Calculated properties

surface reaction WF3_ads → WF2_ads + F_ads on single-crystal W(110) by rev-vdW-DF2 (remark: this method missed its lab check) => forward barrier Ea,fwd, referenced to the adsorbed reactant 0.67 eV
RhCl(CO)* fragmentation step giving RhCl* + CO* on an Rh(111) slab by rev-vdW-DF2 (remark: this method missed its lab check; an earlier saddle may be higher) => forward barrier Ea,fwd, referenced to the adsorbed reactant 0.49 eV
bond scission in adsorbed NH3 yielding NH2* + H* on the Ni/Si termination of NiSi(010) (Miller indices for b < a < c) by rev-vdW-DF2 (remark: this method missed its lab check) => forward barrier Ea,fwd, referenced to the adsorbed reactant 0.62 eV, apparent activation energy relative to the gas-phase reactant -0.49 eV
reaction Al(CH3CH(CH2)CH3)(Cp)* → Al(Cp)* + CH3CH(CH2)CH3* on Al-terminated RuAl(100) by RPBE//rev-vdW-DF2 (remark: the saddle has no imaginary mode on a rigid slab) => forward barrier Ea,fwd, referenced to the adsorbed reactant 0.48 eV
the reaction SiI* → I* + Si* on Mo(110) precovered with 16.9 Si per nm², 1.12 nm² cell by optB88-vdW//rev-vdW-DF2 (remark: the same calculation in rev-vdW-DF2 missed its lab check on clean surfaces' barriers; the surface itself rearranges; the barrier may be too high, as the path starts above the reactants' lowest state; the saddle has no imaginary mode on a rigid slab) => forward barrier Ea,fwd, referenced to the adsorbed reactant 0.46 eV
CNH2* → NH2* + C* on Si-terminated PtSi(011) (b < a < c setting) by r2SCAN+rVV10//rev-vdW-DF2 (remark: the same calculation in rev-vdW-DF2 missed its lab check; the surface itself rearranges; a much lower path may exist) => forward barrier Ea,fwd, referenced to the adsorbed reactant 1.80 eV
cleavage of chlorine from surface-bound CH3Cl, with CH3 and Cl both staying adsorbed, on tetragonal WSi2(112) terminated by silicon by optB88-vdW//rev-vdW-DF2 (remark: the same calculation in rev-vdW-DF2 missed its lab check) => forward barrier Ea,fwd, referenced to the adsorbed reactant 0.56 eV, apparent activation energy relative to the gas-phase reactant 0.17 eV
the reaction MoO2I2* → MoO2I* + I* on Si-terminated tetragonal MoSi2(112) by r2SCAN+rVV10//rev-vdW-DF2 (remark: the same calculation in rev-vdW-DF2 missed its lab check; the surface itself rearranges; the barrier may be too low, as DFT didn't follow the whole path) => forward barrier Ea,fwd, referenced to the adsorbed reactant 0.21 eV
the reaction Ti(NH3)Cl2* → TiCl2* + NH3* on N/Ti-terminated TiN(100) by optB88-vdW//rev-vdW-DF2 (remark: the same calculation in rev-vdW-DF2 missed its lab check) => forward barrier Ea,fwd, referenced to the adsorbed reactant 0.30 eV
the reaction CNH* → CN* + H* on Co(0001) by rev-vdW-DF2 (remark: this method missed its lab check) => forward barrier Ea,fwd, referenced to the adsorbed reactant 0.74 eV
reaction cyclo[C(CH2CH3)CH2CH2CHCH]* → EtCpH* + H* on Ir(111), EtCpH: 1-ethylcyclopentadiene by r2SCAN+rVV10//rev-vdW-DF2 (remark: the same calculation in rev-vdW-DF2 missed its lab check) => forward barrier Ea,fwd, referenced to the adsorbed reactant 0.28 eV
reaction Ru(CH3C(O)CHC(CH2)O)(acac)(CO)2* → Ru(acac)(CO)2* + CH3C(O)CHC(CH2)O* on Ru(10-11), acac: acetylacetonate by rev-vdW-DF2 (remark: this method missed its lab check; close to its periodic image, so may depend on the cell's size) => forward barrier Ea,fwd, referenced to the adsorbed reactant 0.51 eV
the reaction AlBr* → Al* + Br* on Al-terminated Al3Ta(110) by optB88-vdW//rev-vdW-DF2 (remark: the same calculation in rev-vdW-DF2 missed its lab check; the surface itself rearranges; the saddle is mainly another motion than the bond's breaking) => forward barrier Ea,fwd, referenced to the adsorbed reactant 0.14 eV
elementary step SiCl3CH3* → CH3* + SiCl3* over the Si termination of C49-TiSi2(021) indexed with a < c < b by r2SCAN+rVV10//rev-vdW-DF2 (remark: the same calculation in rev-vdW-DF2 missed its lab check) => forward barrier Ea,fwd, referenced to the adsorbed reactant 1.87 eV, apparent activation energy relative to the gas-phase reactant 1.48 eV
Mo(NH3)(PF3)* → Mo(PF3)* + NH3* on the Mo/N-terminated β-Mo2N(001) surface by r2SCAN+rVV10//rev-vdW-DF2 (remark: the same calculation in rev-vdW-DF2 missed its lab check) => forward barrier Ea,fwd, referenced to the adsorbed reactant 0.50 eV
the reaction AlH(N(CH3)3)* → Al(N(CH3)3)* + H* on Al/Ni-terminated NiAl(110) by rev-vdW-DF2 (remark: this method missed its lab check) => forward barrier Ea,fwd, referenced to the adsorbed reactant 0.24 eV
reaction AlH2(Me-amd)* → AlH2* + Me-amd* on Al-terminated θ-CuAl2(001), Me-amd: N,N'-dimethylacetamidinate by optB88-vdW//rev-vdW-DF2 (remark: the same calculation in rev-vdW-DF2 missed its lab check; DFT didn't follow the whole path) => forward barrier Ea,fwd, referenced to the adsorbed reactant 0.63 eV, apparent activation energy relative to the gas-phase reactant -1.55 eV
surface reaction CH3C(O)CHO_ads → CH3C(CH)O_ads + O_ads on single-crystal Cu(111) by r2SCAN+rVV10//rev-vdW-DF2 (remark: the same calculation in rev-vdW-DF2 missed its lab check) => forward barrier Ea,fwd, referenced to the adsorbed reactant 1.52 eV, apparent activation energy relative to the gas-phase reactant -0.15 eV
dissociation of adsorbed CH3C(CH)CH into CH3C(C)CH* and H* on Si-terminated Mo3Si(110) by RPBE//rev-vdW-DF2 => forward barrier Ea,fwd, referenced to the adsorbed reactant 0.90 eV